First-principles data

With r²SCAN+rVV10, we obtain for monoclinic C₁₂H₈Cl₄N₂ (C2/c, #15) a volume of 11.4 Å3/atom.

With r²SCAN+U, we obtain for monoclinic Mo(PO₄)F (C2/m, #12) a minimum phosphorus–oxygen bond distance d_min of 1.52 Å, a minimum molybdenum–oxygen bond distance d_min of 1.95 Å and a minimum molybdenum–fluorine bond distance d_min of 2.05 Å.

With r²SCAN, we obtain for monoclinic Hf₈ON₂ (C2/m, #12) an ε2^inter(3 eV) of 13 and an ε2^inter(5 eV) of 7.6.

With r²SCAN+U, we obtain for trigonal NiSnTeO₆ (P-31c, #163) a mean atoms-in-molecules (AIM) basin volume for Ni of 8.4 Å3, a mean atoms-in-molecules (AIM) basin volume for Sn of 10.1 Å3, a mean atoms-in-molecules (AIM) basin volume for Te of 8.3 Å3 and a mean atoms-in-molecules (AIM) basin volume for O of 12.1 Å3.

Calculations on Ba2NbOS3 (Immm) with r²SCAN yield a volume of 23.3 Å3/atom.

With r²SCAN, we obtain for trigonal Sc-Ni-Pd compound Sc₃NiPd₂ (P-3m1, #164) a ħω_p of 6.22 eV, an rms Fermi velocity ⟨v_F²⟩^(1/2) of 6.40 ×10⁵ m/s, a resistivity–mean free path product (ρλ) of 8.38 ×10⁻¹⁶ Ω m², a smallest intraband plasma frequency of 6.14 eV, a maximum plasma energy ħω_p of 6.26 eV and a resistivity scaling figure of merit ρλ for the best axis of 8.25 ×10⁻¹⁶ Ω m².

Calculations on monoclinic CsV₃O₈ (cesium vanadium oxide) (P2₁/m, #11) with r²SCAN yield a single-crystal elastic constant C11 of 85.5 GPa, a single-crystal elastic constant C12 of 33.9 GPa, a single-crystal elastic constant C13 of 12.1 GPa, a single-crystal elastic constant C22 of 65.3 GPa, a single-crystal elastic constant C23 of 8.5 GPa and a single-crystal elastic constant C33 of 51.8 GPa.

With r²SCAN, we obtain for orthorhombic Sc-Mg-Ni compound ScMg₂Ni (Cmcm, #63) a Sc 3d projected DOS at the Fermi level (states/eV per Sc atom) of 1.08 and a Ni 3d projected DOS at the Fermi level (states/eV per Ni atom) of 0.40.

With r²SCAN+rVV10, we obtain for monoclinic RbSbS₃ (P2₁, #4) a shortest S–S bond length of 2.06 Å, a minimum antimony–sulfur bond distance d_min of 2.33 Å and a minimum rubidium–sulfur bond distance d_min of 3.39 Å.

With r²SCAN+rVV10, we obtain for monoclinic Pt(NH₃)₂(OH)Cl·H₂O (P2₁/c, #14) an electric field gradient (EFG) Vzz at chlorine nuclei of 18.0 ×10²¹ V/m², a quadrupole asymmetry parameter for chlorine of 0.16, a Cl quadrupolar coupling magnitude of 35.5 MHz and a highest zero-field quadrupole resonance frequency of the Cl nuclei of 17.8 MHz.

Calculations on V2I3Br (C2/m) with r²SCAN+U+rVV10 yield a volume of 31.3 Å3/atom.

With r²SCAN, we obtain for La4IrGe2 (C2/m) a bulk modulus (K) of 58.1 GPa.

With r²SCAN, we obtain for WAlGe (P3212) an interband ε2 averaged over 800–2500 nm of 13.

With r²SCAN, we obtain for orthorhombic Y-In-Al compound Y₈InAl₂ (Immm, #71) an average partial charge on yttrium by Bader partitioning of 0.92 e, an average partial charge on indium by Bader partitioning of -2.36 e and an average partial charge on aluminum by Bader partitioning of -2.51 e.

Calculations on La4AsPSe2 (P2/m) with r²SCAN+rVV10 yield a 400–700 nm absorption cross section per volume of a sphere in water in the small-particle limit of 8.6 μm²/μm³ and a 700–1350 nm absorption cross section per volume of a sphere in water in the small-particle limit of 23 μm²/μm³.

With r²SCAN+U, we obtain for monoclinic Cs₃CaCu₂F₉ (cesium calcium copper fluoride) (C2, #5) an average partial charge on cesium by Bader partitioning of 0.91 e, an average partial charge on calcium by Bader partitioning of 1.67 e, an average partial charge on copper by Bader partitioning of 1.42 e and an average partial charge on fluorine by Bader partitioning of -0.80 e.